Calculated properties

HSE06+D3 predicts that NbF5 (P4/n) (at 6 GPa) (remark: doubtful) has a hole effective mass (harmonic mean over directions) of 5.143 m_e.
rev-vdW-DF2 predicts that TiMoSe₂Te₂ (P3m1, no. 156) (biaxial ε∥ = +1.6%, (0001) plane) has an E(ε) − E(0) of 4.186 meV atom⁻¹ and an average in-plane normal stress (+ tensile, − compressive) of 1.990 GPa.
DFT (PBEsol) predicts that CoCu₅ (P2/m, no. 10) has an electronic DOS in a window of about ±0.2 eV centered on the Fermi energy of 0.564 states/eV per atom, a spin polarization P close to the Fermi level of -39.77 %, a shear modulus (VRH average) of 69.55 GPa, a polycrystalline Young's modulus (Hill) of 184.7 GPa, a maximum atom-resolved spin moment of 1.359 μ_B and a Poisson's ratio νH in the Hill approximation of 0.328.
HSE06 hybrid DFT gives GeBi₂Se₂Te₂ (R3̄m, no. 166) (at a pressure of 4 GPa) a calculated energy gap of 0.00 eV.